{"formula": "La2Ir4ZnGe3", "sg": "P-4m2", "case": "Ga substituting for Zn, 1 in 4", "xc": "N12", "D(E) averaged from about 0.4 eV below to about 0.4 eV above E_F [states/eV per atom]": 0.579}
{"formula": "YTa7Se4", "sg": "Amm2", "case": "middle pair", "xc": "vdW-DF2", "D(E) averaged from about 0.4 eV below to about 0.4 eV above E_F [states/eV per atom]": 0.603}
{"formula": "MnFeSn₄", "sg": "I422, no. 97", "case": "Re_Mn, 1 of 4 replaced", "xc": "r²SCAN+rVV10", "D(E) averaged from about 0.4 eV below to about 0.4 eV above E_F [states/eV per atom]": 0.469, "degree of spin polarisation around E_F [%]": -17.70, "net magnetic moment of the simulation cell (spin only) [Bohr magnetons]": 17.6, "maximum atom-resolved spin moment [Bohr magnetons]": 3.470}
{"formula": "CuIn₂S₂Se₂", "sg": "C2, no. 5", "case": "neutral Va_S, supercell of 35 atoms", "xc": "r2SCAN", "D(E) averaged from about 0.4 eV below to about 0.4 eV above E_F [states/eV per atom]": 0.575}
{"formula": "Pu₂Ir₃Rh₃B₄", "sg": "P6/mmm, no. 191", "case": "Sc_Pu (next to 6 B, 2 Pu and 12 Rh), 1 of 4 replaced", "xc": "BEEF-vdW", "D(E) averaged from about 0.4 eV below to about 0.4 eV above E_F [states/eV per atom]": 0.964, "degree of spin polarisation around E_F [%]": 60.76, "net magnetic moment of the simulation cell (spin only) [Bohr magnetons]": 15.26, "maximum atom-resolved spin moment [Bohr magnetons]": 5.108}
{"formula": "Nb₅V₃C₃N₅", "sg": "P3m1, no. 156", "xc": "LAK", "D(E) averaged from about 0.4 eV below to about 0.4 eV above E_F [states/eV per atom]": 0.516}
{"formula": "Ba₃Mg₄Au₄", "sg": "Immm, no. 71", "case": "neutral Bᵢ, supercell of 33 atoms", "xc": "MS1", "D(E) averaged from about 0.4 eV below to about 0.4 eV above E_F [states/eV per atom]": 0.545}
{"formula": "Nb₃N₂", "sg": "R3̄c, no. 167", "case": "neutral Va_N, supercell of 40 atoms", "xc": "optB88-vdW", "D(E) averaged from about 0.4 eV below to about 0.4 eV above E_F [states/eV per atom]": 0.460}
{"formula": "HfZr3N4", "sg": "P-6m2", "xc": "PBEsol", "D(E) averaged from about 0.4 eV below to about 0.4 eV above E_F [states/eV per atom]": 0.262}
{"formula": "W₂TiMoSi₄", "sg": "Pmm2, no. 25", "case": "Zr_W (site 3 of 4), 1 of 8 replaced", "xc": "HSEsol", "D(E) averaged from about 0.4 eV below to about 0.4 eV above E_F [states/eV per atom]": 0.323}
{"formula": "TiVMo₆", "sg": "P4/mmm, no. 123", "case": "Sn_V, 1 of 4 replaced", "xc": "HSE06", "D(E) averaged from about 0.4 eV below to about 0.4 eV above E_F [states/eV per atom]": 0.571}
{"formula": "hafnium monosilicide", "sg": "C2/c, no. 15", "xc": "PBEsol", "D(E) averaged from about 0.4 eV below to about 0.4 eV above E_F [states/eV per atom]": 0.299, "arithmetic mean of the Voigt and Reuss shear moduli [GPa]": 101.2, "Young's modulus (Voigt–Reuss–Hill average) [GPa]": 251.0, "Poisson's ratio (Hill)": 0.240, "polycrystalline longitudinal elastic wave velocity v_l [km/s]": 5.357, "transverse sound velocity v_t of the polycrystalline aggregate [km/s]": 3.131}
{"formula": "Sc6Sn2N", "sg": "Fm-3m", "xc": "PBEsol", "D(E) averaged from about 0.4 eV below to about 0.4 eV above E_F [states/eV per atom]": 1.044}
{"formula": "CaPdPtGe₂", "sg": "I4̄m2, no. 119", "case": "Au_Pd, 1 of 5 replaced", "xc": "HSE06", "D(E) averaged from about 0.4 eV below to about 0.4 eV above E_F [states/eV per atom]": 0.329}
{"formula": "ScHfN2", "sg": "P4/mmm", "xc": "HSE12s", "D(E) averaged from about 0.4 eV below to about 0.4 eV above E_F [states/eV per atom]": 0.186}
{"formula": "Co₇Pd₄Ni₅", "sg": "Pmm2, no. 25", "xc": "r2SCAN", "D(E) averaged from about 0.4 eV below to about 0.4 eV above E_F [states/eV per atom]": 0.993, "degree of spin polarisation around E_F [%]": -72.36, "maximum atom-resolved spin moment [Bohr magnetons]": 2.120}
{"formula": "Ti2WNb2C5", "sg": "R3m", "case": "Sn substituting for Nb (site 2 of 2), 1 in 8", "xc": "optB88-vdW", "remark": "doubtful: the cells may differ in a second way, such as a distortion that only some of them made, so their differences needn't come from the stated change", "D(E) averaged from about 0.4 eV below to about 0.4 eV above E_F [states/eV per atom]": 0.319}
{"formula": "La₈Ir₃RhAu₃", "sg": "R3̄m, no. 166", "case": "neutral Va_La (6-fold site), supercell of 30 atoms", "xc": "MS0", "D(E) averaged from about 0.4 eV below to about 0.4 eV above E_F [states/eV per atom]": 0.572}
{"formula": "Cr₃Ge", "sg": "Pm3̄n, no. 223", "case": "Au_Cr, 1 of 24 replaced", "xc": "HSE06", "D(E) averaged from about 0.4 eV below to about 0.4 eV above E_F [states/eV per atom]": 0.544}
{"formula": "manganese aluminum", "sg": "Pm3̄m, no. 221", "xc": "r2SCAN", "D(E) averaged from about 0.4 eV below to about 0.4 eV above E_F [states/eV per atom]": 0.507, "degree of spin polarisation around E_F [%]": -39.37, "maximum atom-resolved spin moment [Bohr magnetons]": 3.377, "expt.": "MnAl (τ, P4/mmm): ordered moment 1.94 μB (for Mn)"}
{"formula": "WAl₁₂", "sg": "Im3̄, no. 204", "case": "La_W, 1 of 4 replaced", "xc": "PBEsol", "D(E) averaged from about 0.4 eV below to about 0.4 eV above E_F [states/eV per atom]": 0.410}
{"formula": "CuMnFe₄O₈", "sg": "F4̄3m, no. 216", "xc": "N12", "D(E) averaged from about 0.4 eV below to about 0.4 eV above E_F [states/eV per atom]": 0.877, "degree of spin polarisation around E_F [%]": -66.45, "maximum atom-resolved spin moment [Bohr magnetons]": 4.002}
{"formula": "VPt6Pd", "sg": "P4/mmm", "case": "neutral V-on-Pd antisite, 32-atom cell", "xc": "PBEsol", "D(E) averaged from about 0.4 eV below to about 0.4 eV above E_F [states/eV per atom]": 1.053, "degree of spin polarisation around E_F [%]": 1.97}
{"formula": "Sc₂Pd₄ZnIn", "sg": "R3̄m, no. 166", "case": "Sn_In, 1 of 4 replaced", "xc": "r2SCAN", "D(E) averaged from about 0.4 eV below to about 0.4 eV above E_F [states/eV per atom]": 0.484}
{"formula": "Fe₃Pt₂Ni₇", "sg": "P4/mmm, no. 123", "xc": "r2SCAN", "D(E) averaged from about 0.4 eV below to about 0.4 eV above E_F [states/eV per atom]": 0.610, "degree of spin polarisation around E_F [%]": -59.19, "maximum atom-resolved spin moment [Bohr magnetons]": 3.346}
{"formula": "Ag₁₂CuIn₃", "sg": "P4/mmm, no. 123", "case": "neutral Va_Ag (site 4 of 5), supercell of 32 atoms", "xc": "PBEsol", "D(E) averaged from about 0.4 eV below to about 0.4 eV above E_F [states/eV per atom]": 0.303}
{"formula": "Sr2Ir4AlGe3", "sg": "P-4m2", "case": "neutral Ge vacancy (4-fold site), 30-atom cell", "xc": "PBEsol", "D(E) averaged from about 0.4 eV below to about 0.4 eV above E_F [states/eV per atom]": 0.399}
{"formula": "ordered SrZn₂In₀.₅Al₁.₅", "sg": "C222, no. 21", "case": "Ga_Zn (site 2 of 3), 1 of 12 replaced", "xc": "r2SCAN", "D(E) averaged from about 0.4 eV below to about 0.4 eV above E_F [states/eV per atom]": 0.334}
{"formula": "Ni₃In", "sg": "P6₃/mmc, no. 194", "xc": "WC", "D(E) averaged from about 0.4 eV below to about 0.4 eV above E_F [states/eV per atom]": 1.292, "degree of spin polarisation around E_F [%]": -7.89, "maximum atom-resolved spin moment [Bohr magnetons]": 0.080}
{"formula": "Ti₈Pd₂CoCu", "sg": "C2/m, no. 12", "xc": "OFR2", "D(E) averaged from about 0.4 eV below to about 0.4 eV above E_F [states/eV per atom]": 0.820}
{"formula": "PbOsO3", "sg": "I41/amd", "case": "neutral Pb vacancy, 40-atom cell", "xc": "PBEsol", "D(E) averaged from about 0.4 eV below to about 0.4 eV above E_F [states/eV per atom]": 0.556}
{"formula": "Hf3Cu6Ga5", "sg": "C2/m", "case": "neutral Cu vacancy (6-fold site), 28-atom cell", "xc": "r²SCAN+SOC", "D(E) averaged from about 0.4 eV below to about 0.4 eV above E_F [states/eV per atom]": 0.346}